First-principles data

Pt₅Pd₂Ni₂ (space group #139) by DFT (r2SCAN) => formation enthalpy -0.08 eV atom⁻¹
Tl4Ag3AuTi2Te8 (space group P222) by r2SCAN+rVV10 => average volume per atom 31.2 Å3/atom
Mn8Pt7Si (space group I4/mmm) by DFT (r2SCAN) => formation enthalpy -0.67 eV atom⁻¹
PdAl2O4H (space group P63/mmc) by DFT (r2SCAN) => calculated band-gap energy 0.00 eV
ZnAgF₄ (space group #7) by DFT (r2SCAN) => magnetic moment per atom 0.00 μB per atom
germanium ditelluride (GeTe₂) (space group #14) by r2SCAN+D4 => density 5.26 g/cm³, ΔE vs. competing phases 18 meV per atom
SnSbTe3 (space group R3m), (0001) surface by DFT (r2SCAN) => surface energy 0.06 J m⁻²
Mg₃₂Cs₈Sb₃As₂₁ (space group #99) by DFT (r2SCAN) => shear modulus 19 GPa, Young's modulus (Y) 47 GPa
Ti₁₆B₁₆H (space group #25), spin-paired calculation by DFT (r2SCAN) => formation enthalpy -0.87 eV atom⁻¹
Na2Ba2YB3N6 (space group Fmmm), (001) surface by DFT (r2SCAN) => surface energy 0.88 J m⁻²
SnHgCu₂Se₂S₂ (space group #5) by DFT (r2SCAN) => calculated band-gap energy 0.00 eV
V₆Fe₅MgO₂₄ (space group #2) by r2SCAN+U (remark: the magnetic order is undecided) => max. atomic moment 3.98 Bohr magnetons, saturation magnetization 0.11 T, magnetic energy difference ΔE = E_other − EFM (lowest-energy other order) -19 meV per magnetic atom